At the rev-vdW-DF2 level, the reaction Mo(EtCp)2* + O* → Mo(cyclo[C(CH2CH2)CHCHCHCH])(EtCp)* + OH* on Mo(110) (remark: this method puts whole depositions too far uphill) shows an energy change of the surface reaction, each species adsorbed on its own of 0.68 eV.
According to r2SCAN-D4//ωB97X-D3(BJ), the gas-phase ion-pair formation e⁻ + ScMe2 → ScMe⁺ + CH3⁻ + e⁻ (remark: not checked against measurements) has a minimum energy thermochemically required for the reaction at 0 K of 8.76 eV.
At the r2SCAN+rVV10 level, a surface Si atom (bonded to 3 Si, and to C of the adsorbate; 0.5 Å below the adsorbate-free surface's top heavy atom) beside reacted Mo(CO)6 (split into C5MoO5 (on Si) and CO (on Si)) on bare (100)-oriented silicon surface with asymmetric dimers in a primitive (2×2) pattern (coverage 0.85 per nm²) (remark: other products may be lower) shows a minimum bond distance r_min(Si–Si) of 2.39 Å, a maximum Si–Si bond length of 2.44 Å and a bond length between surface Si and adsorbate C of 1.85 Å.
According to rev-vdW-DF2, the band of the N-C stretch of CH3 bonded to N (mixed with the C-C stretch of CH3 bonded to C; the lower in wavenumber of 2 such; 2 modes per cell) at the reacting site before the step O-H* + O-Hf(NEtMe)3* → (O)2Hf(NEtMe)2* + HNEtMe (earlier: Hf(NEtMe)4 binds at O-H and loses NEtMe as HNEtMe) on amorphous SiO2 with 4.1 OH/nm² (1.5 nm² cell) (remark: not checked against measurements; one small patch, and a learned potential made the glass) has an integrated IR absorption intensity per cell, polarised along the surface normal of 33 km/mol.
According to transition-state theory on r2SCAN+rVV10 (no better than guessing on published processes), the initial uptake of Mo(CO)6 after the inhibitor ethanol (100 Pa; a layer with a one-molecule gap in each cell wherever it stays) on bare Mo(110) surface versus an amorphous Si3N4 surface with 4.3 NH2 per nm² and 4.3 NH per nm² (precursor at 10 Pa) (remark: this method missed its lab check on sticking probabilities; first steps on ideal surfaces, not a film's selectivity; one patch of a glass that a learned potential made; the slab has a lower form; this approach missed its lab check on selectivity; uptake on Mo(110) is rough; uptake on Si3N4 is rough) has a log10 uptake rate on Mo(110) minus log10 uptake rate on Si3N4 at 150 °C of 11.8, a log10 uptake rate on Mo(110) minus log10 uptake rate on Si3N4 at 250 °C of 10.3 and a log10 uptake rate on Mo(110) minus log10 uptake rate on Si3N4 at 350 °C of 9.3.
At the PBE0-D3(BJ)//ωB97X-D3(BJ) level, the exchange reaction Ir(CH2CHCH2)(CO)3(g) + Al(CH3)3(g) → Ir(CH3)(CO)3(g) + Al(CH2CHCH2)(CH3)2(g) (remark: not checked against measurements) shows an enthalpy of reaction at 298 K of 46.5 kJ/mol.
At the r2SCAN-D4//ωB97X-D3(BJ) level, the gas-phase dissociation Ru(NMe2)3 → Ru(NMe2)2 + NMe2 (remark: not checked against measurements) shows a dissociation energy at 0 K of 2.96 eV.
At the DFT-HSE06 level, an oxygen vacancy (V_O) in the vicinity of the β-Ga2O3(-201)/amorphous Al2O3 interface (1.4 Å into the amorphous Al2O3 from interface 1, total charge +1, reaction: H in the O vacancy → the vacancy + H on a nearby anion) (remark: one path at one site in one model; the products have a lower arrangement; not checked against measurements) shows a reverse activation energy of 0.95 eV and a reaction energy, ΔE of 1.88 eV.
According to HISS, V_O in low-density a-InGaZnO4 (5.24 g/cm³) (168-atom sample no. 5) (remark: a learned potential made the glass; not checked against measurements; corrected for the glass's own relaxation) has a (+2/0) charge transition level below the conduction band minimum, between the most stable site of each charge state of 0.13 eV.
At the harmonic transition-state theory on RPBE//rev-vdW-DF2 level, the reaction Rh(C2H4)2(Cp)* + O* → Rh(cyclo[CCHCHCHCH])(C2H4)2* + OH* on Rh(111) precovered with 5.1 O per nm² (1.57 nm² cell) (remark: may be too fast, as any rise to the separated fragments isn't counted) shows a log10 of the forward rate constant in s⁻¹ at 200 °C, per site at unit coverages of 1.4, a log10 of the forward rate constant in s⁻¹ at 300 °C, per site at unit coverages of 3.4 and a log10 of the forward rate constant in s⁻¹ at 400 °C, per site at unit coverages of 4.8.
According to PBE0-D3(BJ)//ωB97X-D3(BJ), the gas-phase dissociative electron attachment e⁻ + Ru(allyl)Br → RuBr + allyl⁻ (remark: not checked against measurements) has a minimum energy thermochemically required for the reaction at 0 K of 2.64 eV.
According to PBEsol + Boltzmann transport with a constant mean free path, SrPb (Cmcm) (r2SCAN structure, axes c < a < b) (remark: the same calculation in r2SCAN missed its lab check; so anisotropic that a polycrystal's value can lie far from the mean) has a Hall carrier density at 295 K from the absolute value of the average Hall coefficient of 0.757 ×10²² cm⁻³ and a Hall mobility μH at 295 K per nanometer of mean free path of 2.52 cm²/Vs.
At the transition-state theory on optB88-vdW//r2SCAN+rVV10 level, the reaction CHO2* → H* + CO2 at a full inhibitor layer of HCOOH (bound by HCOOH → CHO2* + ½ H2; 5.6 per nm²) on bare TiN(100) (1.78 nm² cell) (remark: r2SCAN+rVV10 missed its lab check on layers' densities and losses) shows a kB T² d ln k_des/dT for the gaseous product at 250 °C of 0.66 eV and a log10 of the rate coefficient for desorption of the gaseous product in s⁻¹ at 250 °C of 8.9.
According to detailed balance with unit sticking on r2SCAN+rVV10//rev-vdW-DF2, the CH(SiI3)CHCHCHCH ring adsorbed on the silicon-terminated (210) face of TiSi (axes ordered b < c < a) (remark: the same calculation in rev-vdW-DF2 missed its lab check on binding energies) has a log10 of the thermal desorption rate constant k_des in s⁻¹ at 200 °C of -3.1, a log10 of the thermal desorption rate constant k_des in s⁻¹ at 300 °C of 0.6 and a log10 of the thermal desorption rate constant k_des in s⁻¹ at 400 °C of 3.1.
At the DFT-r2SCAN level, a vacancy of B next to interstitial H in BN (F-43m) (in its lowest form at each charge) (remark: not checked against measurements) shows a P_min (q = 0), lowest principal value of the elastic dipole tensor Pij (P > 0 for expansion) of 4.2 eV, an intermediate eigenvalue of the elastic dipole tensor in charge state 0 (positive for lattice expansion) of 4.2 eV and an elastic dipole tensor, max. principal value (q = 0, > 0 for expansion) of 8.1 eV.
At the B2GP-PLYP-D3(BJ)//ωB97X-D3(BJ) level, gaseous Zr(OtBu)2 (name: bis(tert-butoxo)zirconium) (remark: not checked against measurements) shows an ionization energy without geometry relaxation of 5.59 eV, an adiabatic ionization energy (AIE) of 5.37 eV, an adiabatic electron affinity EA_ad of 0.67 eV and a VDE (anion) of 0.75 eV.
According to rev-vdW-DF2, an ordered monolayer of the thiol C10H5F17S (R-SH → RS* + ½ H2, R = 1H,1H,2H,2H-perfluorodecyl) on bare Au(111) (2.29 molecules per nm², 1 per cell) (remark: not checked against measurements; without the metal adatoms that real thiolates bind; without the herringbone reconstruction) has a ΔE_rxn per molecule (vs uncoated surface + gas, negative if favourable) of -1.28 eV and a monolayer formation energy per unit area from the uncoated surface and the gas (negative if favourable) of -2.9 eV/nm².
At the DFT-r2SCAN level, Cu at the Σ7 (321) symmetric tilt boundary with a [-111] tilt axis in fcc aluminum (substituting for Al, 3.35 solute atoms per nm²) shows a closest Cu-Al approach of 2.45 Å and a change in grain boundary normal expansion with respect to the clean boundary of -0.16 Å.
According to r2SCAN+rVV10, the reaction N-H* + Hf(NMe2)4 → N-Hf(NMe2)3* + HNMe2 (first ligand exchange) on β-phase Si3N4(0001) with surface group densities of 6.0 nm⁻² (NH2) and 6.0 nm⁻² (NH) (1.50 nm² cell) has a Bader charge on the reacting H atom in the transition state of 0.48 e and a Bader charge on the reacting Hf atom in the transition state of 2.44 e.
At the LAK on r2SCAN geometries level, an O atom (bonded to 2 Ga and 1 Zn; 3.87 Å from the defect) at an O vacancy (charge +2; the missing O was bonded to 1 In, 1 Ga and 2 Zn; nearest metals Zn at 1.7 Å, Zn at 2.1 Å, Ga at 2.3 Å, In at 2.7 Å and Zn at 3.1 Å) in amorphous In-Ga-Zn oxide (In:Ga:Zn = 1:1:4) (remark: such values missed their lab check; a learned potential made the glass) shows a ¹⁷O quadrupole coupling C_Q (eQV_zz/h) of 5.27 MHz.
According to DFT-r2SCAN, diffusion of the Si self-interstitial along the Σ5 (310)[001] symmetric tilt grain boundary in fluorite NiSi2 (remark: not checked against measurements; the defect's lowest form includes an antisite, and might come apart; a path might leave an antisite behind) has a [1-30] migration barrier of 1.58 eV, a minimum migration barrier over directions, relative to the bulk value of 0.05 eV and a migration barrier in the easiest direction minus the bulk's, plus the segregation energy of -3.34 eV.
At the transition-state theory on ωB97M(2)//PBE0-D3(BJ) level, the gas-phase reaction ZnCl(OEt) → ZnCl(OH) + C2H4 (remark: not checked against measurements) shows a log10[k∞(200 °C)/s⁻¹] of -14.8, a log10[k∞(300 °C)/s⁻¹] of -9.9 and a log10[k∞(400 °C)/s⁻¹] of -6.4.
According to optB88-vdW//rev-vdW-DF2, CH3(ads) → CH2(ads) + H(ads) on Al-terminated θ-phase CuAl2(001) (remark: not checked against measurements) has an energy change of the surface reaction, each species adsorbed on its own of -0.06 eV.
At the transition-state theory on r2SCAN+rVV10 level, the reaction [C2H5O]* + HfCl4 → Cl* + [C2H5O]HfCl3 at a full inhibitor layer of ethanol (bound by EtOH + OH* → C2H5O* + H2O; 4.1 per nm²), less one molecule per cell, on amorphous TiO2 with 4.1 OH/nm² (1.46 nm² cell, gas at 10 Pa) (remark: not checked against measurements; a higher saddle may lie on the way; in the adsorbed product the ligand only bridges to the surface; no saddle was found; one patch of a glass that a learned potential made; the product can fall back, so it assumes a further step that takes 1 s; the products lie above the transition state; with estimated vibrations) shows a log10 of the net turnover frequency in s⁻¹ at 150 °C, neglecting competing reactions of -2.5, a log10 of the net turnover frequency in s⁻¹ at 250 °C, neglecting competing reactions of 0.4 and a log10 of the net turnover frequency in s⁻¹ at 350 °C, neglecting competing reactions of 3.3.